Crystal	Symmetry	Case	Theory	Remark	Result
gas-phase abstraction Pt(MeCp)(CH3)3 + CH3 → Pt(MeCp)(CH2)(CH3)2 + CH4	-	-	PBE0-D3(BJ)//ωB97X-D3(BJ)	the same calculation in ωB97M-V missed its lab check on activation energies	enthalpic barrier at 298 K from infinitely separated reactants along the doublet reaction path 29.5 kJ/mol
Mo(110)-(2×1)-O (0.5 ML, threefold hollow sites)	-	inhibitor layer of butanethiol (bound by BuSH → C4H9S* + ½ H2), 1.82 nm² cell, 0.6 molecules per nm²	r²SCAN+rVV10	-	fraction of surface area covered by the molecules' vdW spheres 0.17; maximum pinhole diameter 11.2 Å; mean z<sub>top</sub> of the molecules above the surface 3.7 Å
c-indium oxide	-	N interstitial, in its lowest form at each charge	HSE06 hybrid DFT	the supercell may bias an open shell's anisotropy; not checked against measurements	lowest principal value of the defect elastic dipole, q = +1, Fermi energy at the valence-band maximum (expansion positive) 7.6 eV; intermediate principal value of the force dipole tensor (elastic dipole, positive for dilation of the crystal) in the +1 charge state, E<sub>F</sub> at the valence band top 10.5 eV; P<sub>max</sub>(q = +1, E<sub>F</sub> = E<sub>VBM</sub>), largest eigenvalue of the elastic dipole tensor (positive = expansion) 15.9 eV
HfO<sub>2</sub>/SiO<sub>2</sub> on Si<sub>0.75</sub>Ge<sub>0.25</sub>(001) pseudomorphically strained to Si	-	O atom (bonded to 1 Si at 1.56 Å and 1 Hf at 2.01 Å with an angle of 126°; 0.1 Å into the amorphous HfO2 from the SiO2/HfO2 interface nearest the channel's upper face) in a stack	PBEsol ΔSCF on HSE06 geometries	atoms' shifts narrowly missed their lab check; one small model of the interface; the alloy is an ordered stand-in; a final state kept from drawing electrons into an empty level; includes this model's interface dipole	O 1s core-electron binding-energy shift ΔE<sub>b</sub> against the interior average of the amorphous SiO<sub>2</sub> on the top face of the channel -1.53 eV; ΔE<sub>init</sub>(O 1s) relative to the mean binding energy inside the a-SiO<sub>2</sub> on the channel's upper face -1.09 eV; final-state contribution to the O 1s core-level shift relative to the mean line inside the amorphous SiO<sub>2</sub> on the upper face of the channel -0.44 eV
Ca-doped, O-deficient tetragonal Hf<sub>0.5</sub>Zr<sub>0.5</sub>O<sub>2</sub> (P42/nmc) with Ca on 6.25% of cation sites and compensating vacancies on 3.12% of O sites	-	clamped to the polar phase's (001) plane at 0% biaxial strain, in its own lowest orientation, one quasi-random Hf15Zr15Ca2O62 cell	r²SCAN+rVV10	the tetragonal cell is distorted, and is tetragonal only on average	mean q<sub>B</sub>(Ca) 1.60 e; mean q<sub>B</sub>(Hf) 2.72 e; mean q<sub>B</sub>(Zr) 2.69 e; mean q<sub>B</sub>(O) -1.36 e
the transition state of the gas-phase ligand exchange CrO2Cl2 + Si2H6 → CrH(O)2Cl + SiH3SiH2Cl	-	singlet path	ωB97X-D3(BJ)	-	breaking Cr–Cl bond length 2.38 Å; Mayer bond order (MBO) of the Cr–Cl bond being broken 0.65; breaking Si–H bond length 1.74 Å; Mayer bond order (MBO) of the Si–H bond being broken 0.34; interatomic distance R(Cr-H) of the incipient bond 1.61 Å; Mayer bond order of the forming Cr-H bond 0.55
polar orthorhombic (Pca21) Hf0.5Zr0.5O2 with N on 1.56% of the anion sites and F on 1.56% of the anion sites	-	stress-free, one quasi-random Hf16Zr16O62NF cell	DFT (PBEsol)	not checked against measurements	mean optical dielectric constant 5.34
amorphous multicomponent oxide with In, Ga and Zn cations in a mole ratio of 4:2:3	-	Zn atom (neighbours O at 1.90, 1.98 and 2.03 Å; H at 1.82 Å; nearest metal Zn at 3.02 Å; 1.82 Å from the defect) at an O vacancy holding one H (charge +1; as H on metal; the missing O was bonded to 2 In and 2 Zn; nearest metals Zn at 1.8 Å, Zn at 1.9 Å, In at 2.0 Å, In at 2.6 Å and In at 3.7 Å)	r2SCAN meta-GGA	not checked against measurements; a learned potential made the glass; without the cell's charged background, about 0.2 eV higher per unit of positive charge; with the core hole its sign may differ	initial-state Zn 1s core-level shift (CLS) from the mean Zn binding energy in the defect-free film 0.59 eV; Zn 1s binding energy shift in the initial-state approximation, relative to the same atom without the defect 0.65 eV
the reaction NH3* + Cl* → NH2* + HCl* on Al-terminated θ-CuAl2(001)	-	-	rev-vdW-DF2	not checked against measurements	reaction energy for separately adsorbed reactants and products 1.05 eV
LaCl<sub>3</sub> (10-10) surface	-	reaction La(PMe3)* + 3 Cl* → La vacancy + LaCl3(PMe3)(g) at a top La atom (originally bonded to 8 Cl), 1.96 nm² cell	rev-vdW-DF2//r²SCAN+rVV10	not checked against measurements	etch product desorption energy 4.51 eV
bare Ru(0001) slab	-	MoO2Cl2 adsorbed on a full inhibitor layer of acetic acid (bound by AcOH → C2H3O2* + ½ H2; 7.6 per nm²), 1.57 nm² cell	r²SCAN+rVV10	not checked against measurements; the adsorbed precursor is ionized, so this holds only at about one per cell	energy of molecular adsorption, with negative values meaning bound -0.72 eV
zincblende aluminum arsenide	-	substitutional P on the Al site, with the pure elements as reservoirs	rev-vdW-DF2 with HSE06 band edges	not checked against measurements	formation energy (E<sub>F</sub> = E<sub>g</sub>/2) 2.64 eV; most stable charge state with the Fermi level at midgap 1 e
aqueous oxidation of the Ge-Ge bond of GeH2(GeH3)-GeH3 (a cluster model of germanium) by H2O2 with HF	-	3 further explicit waters, etchant at 1 mol/L, its parts already together, one-step oxidation	PBE0-D3(BJ)/SMD//B3LYP-D4	this method missed its lab check; B3LYP-D4 and ωB97M-V disagree, so the saddle may be misplaced; ωB97M-V's barriers for Ge and SiGe are far above those from measured etch rates	Gibbs free energy barrier at 25 °C (largest rise from the reactants or any preceding minimum) 146.3 kJ/mol; per-bond log10 TST rate (rate in s⁻¹) for 1 M preassociated etchant at T = 25 °C -12.8
α-cristobalite SiO2(101) with 4.9 single silanols per nm², after replacing 3.7 OH per nm² by F	-	reaction OH(surface) + 1/2 F2(g) → F(surface) + 1/2 O2(g) + 1/2 H2(g), 1.63 nm² cell	rev-vdW-DF2//r²SCAN+rVV10	not checked against measurements	average reaction energy from zero to this coverage -0.60 eV
β-Si3N4(0001) with 6.0 Si-H and 6.0 NH per nm²	-	band of the bend of SiH bonded to three N (the lower in wavenumber of 2 such; 15 modes per cell), 1.5 nm² cell	DFT (PBEsol)	not checked against measurements	out-of-plane IR intensity per cell 57 km/mol
cubic LiRuIn<sub>2</sub>	Fm-3m, No. 225	-	r2SCAN meta-GGA	not checked against measurements	spin-summed Fermi surface area 30.9 Å⁻²; mean Fermi velocity v<sub>F</sub> 7.48 ×10⁵ m/s; N(E<sub>F</sub>) 0.481 states/(eV atom)